First-principles data

| Compound | Symmetry | Method | Remark | Alloy formation enthalpy from the Cm parent compounds AsP$_{5}$ and AsBi$_{5}$ [meV/atom] |
|---|---|---|---|---|
| AsBi$_{4}$P | Cm | r2SCAN+D3(BJ) | doubtful: the cell and its end members may not have kept one structure | 27.11 |